Simulation summary

Within r2SCAN+rVV10, initially bare W(110), after adsorbing 10.6 N per nm² (0.85 nm² cell) (remark: a rebuilt layer, which a real surface needn't reach; this method missed its lab check on level shifts) is found to have an E_vac − EF of 4.67 eV and a work function shift with respect to the unmodified surface of -0.27 eV.

Within r²SCAN, a free-standing [100] NW (diameter 0.83 nm) of Ta2Si (I4/mcm, no. 140) (21 atoms per repeat, as Ta14Si7) (remark: this method missed its lab check on elements' work functions; magnetic here, unlike the bulk, perhaps spuriously) is found to have an electron work function of 3.69 eV.

Within rev-vdW-DF2, the CN-covered Al/Cu-terminated θ-CuAl2(101) surface (1.41 nm² cell) (remark: the surface itself rearranges; at best metastable in rev-vdW-DF2; may be far too high, as forms that rebuild the surface were set aside) is found to have a surface work function at 7.8 adsorbates/nm² of 5.88 eV, a mean Bader charge per adsorbate at 7.8 per nm² of -0.97 e, a surface work function at 8.5 adsorbates/nm² of 6.00 eV and a mean Bader charge per adsorbate at 8.5 per nm² of -0.97 e.

Within PBEsol on rescaled r2SCAN geometries, a free-standing 1.24 nm thick (010) film of TiSi2 (Fddd) (with a the shortest axis and c the longest, 18 atomic layers, both faces Si-terminated and cut 0.72 Å above the next Ti layer, with 4.9 O atoms/nm² adsorbed in an ordered layer on the top face) (remark: this method missed its lab check on elements' work functions) is found to have an electron work function W, mean of the top and bottom sides of 4.95 eV.

Within r2SCAN+rVV10, bare Co(0001) following chlorine adsorption, 14.3 × 10¹⁴ cm⁻² Cl added (0.63 nm² cell) (remark: a rebuilt layer, which a real surface needn't reach; this method missed its lab check on level shifts) is found to have an E_vac − EF of 6.78 eV and a work function shift with respect to the unmodified surface of 1.71 eV.

bare Ag(111) following oxygen adsorption, 6.9 × 10¹⁴ cm⁻² O added (0.86 nm² cell) was studied in RPBE//r2SCAN+rVV10 (remark: a rebuilt layer, which a real surface needn't reach; r2SCAN+rVV10 missed its lab check on level shifts), where its E_vac − EF equals 4.74 eV and its work function shift with respect to the unmodified surface equals 0.48 eV.

A freestanding 0.45 nm thick membrane with (100) surface orientation, made of HfN (Fm-3m, no. 225) (2 atomic layers) was studied in PBEsol on rescaled r2SCAN geometries (remark: this method missed its lab check on elements' work functions), where its electron work function equals 2.88 eV.

Within r2SCAN+rVV10, bare Ir(100) following bromine adsorption, 6.8 × 10¹⁴ cm⁻² Br added (1.18 nm² cell) (remark: this method missed its lab check on level shifts) is found to have an E_vac − EF of 5.09 eV and a work function shift with respect to the unmodified surface of -0.65 eV.

Within r2SCAN+rVV10, bare Ru(10-10) following chlorine adsorption, 6.5 × 10¹⁴ cm⁻² Cl added (0.92 nm² cell) (remark: r2SCAN+rVV10's magnetism here may be an artefact; this method missed its lab check on level shifts) is found to have an E_vac − EF of 5.09 eV and a work function shift with respect to the unmodified surface of 0.23 eV.

Within rev-vdW-DF2, CH adsorbed on Rh(100) (1.16 nm² cell) is found to have a surface work function at 0.9 adsorbates/nm² of 5.26 eV, a mean Bader charge per adsorbate at 0.9 per nm² of -0.40 e, a surface work function at 3.4 adsorbates/nm² of 4.88 eV, a mean Bader charge per adsorbate at 3.4 per nm² of -0.41 e, a surface work function at 5.2 adsorbates/nm² of 4.66 eV and a mean Bader charge per adsorbate at 5.2 per nm² of -0.42 e.

A freestanding 0.68 nm thick membrane with (112) surface orientation, made of NbAs (I41md, no. 109) (6 atomic layers, unlike faces with the top one Nb-terminated, with 3.2 F atoms/nm² adsorbed in an ordered layer on the top face) was studied in PBEsol on rescaled r2SCAN geometries (remark: this method missed its lab check on elements' work functions), where its electron work function W, mean of the top and bottom sides equals 4.48 eV.

Within r²SCAN, a free-standing 1.17 nm thick (110) film of Nb (Im-3m) (5 atomic layers, with 6.4 H atoms/nm² adsorbed in an ordered layer on the top face) (remark: this method missed its lab check on elements' work functions) is found to have an electron work function W, mean of the top and bottom sides of 4.50 eV.